Crystal & Space group & Theory & Lowest optical phonon at the zone centre (negative if imaginary) [cm⁻¹] \\
\hline
hexagonal Au1 Zn1 & P6_3/mmc & GGA-PBE & 69.07 \\